17.7 O per nm² adsorbed on fully H-capped Ge(110) (one H on every topmost Ge), 1.36 nm² cell by r2SCAN+rVV10 (remark: a rebuilt layer, which a real surface needn't reach; this method missed its lab check on level shifts) => valence band maximum of the slab's upper half relative to vacuum -7.10 eV, vacuum-referenced CBM projected on the upper half of the slab -5.11 eV